Computed values

GaSb in #216, Ga primary knock-on atom (PKA), 7.57 eV PKA bonded to 4 Sb, 144-atom supercell, 0 K, recoil along [0.27 -0.77 1], 48° from the direction to a bonded neighbor, impact parameter 1.1 Å relative to the Ga atom 4.2 Å ahead, single trajectory
functional: r2SCAN molecular dynamics
potential energy over the perfect crystal's (at 652.94 fs): 5.43 eV

BN, B primary knock-on atom (PKA), hexagonal BN structure, bonded to 3 N, 192-atom cell at 0 K, at r2SCAN+rVV10's lattice, kicked about 3° off [-1010], 3° from pointing at a bonded neighbour, on a line that passes 0.1 Å from the N atom 1.4 Å ahead, one trajectory after a recoil of 39.1 eV
functional: r2SCAN molecular dynamics
potential energy over the perfect crystal's (at 2.13 fs): 14.45 eV
potential energy over the perfect crystal's (at 3.02 fs): 24.78 eV
potential energy over the perfect crystal's (at 4.66 fs): 10.49 eV
potential energy over the perfect crystal's (at 6.96 fs): 11.24 eV
potential energy over the perfect crystal's (at 10 fs): 18.83 eV
potential energy over the perfect crystal's (at 16.06 fs): 25.63 eV